DFT results

With rev-vdW-DF2, we obtain for AlH(CH3) adsorbed on Al-terminated Al3Ti(110) precovered with 8.6 Br per nm² (1.4 nm² cell) (remark: the surface itself rearranges; the layer rearranges into a lower form than its reference; an adsorbed state may be short-lived; the layer has a lower arrangement that the search missed; may include a further rebuilding of the surface) a shortest H-Ti distance (adsorbate H, surface Ti) of 1.99 Å, an Al–C bond distance in the adsorbate of 1.97 Å, a C–H bond distance in the adsorbate of 1.10 Å and an Al–H bond distance in the adsorbate of 1.89 Å.